DFT results

We ran r²SCAN on AuBiCaSe3(010) (P21/m) (8.1 Å thick film) (remark: doubtful: it includes the strain energy of another functional's geometry) and found that its surface energy σ is 0.41 J m⁻².